First-principles data

compound	method	lattice constant a [Å]	length of lattice vector c [Å]	mass density [g/cc]	average nearest-neighbour interatomic distance [Å]	shortest interatomic distance d_min [Å]	experiment
hexagonal BaBr₂	DFT (r2SCAN)	8.539	4.879	4.805	3.321	3.224	BaBr2 (Pnma): density 4781 kg/m³ (297 K)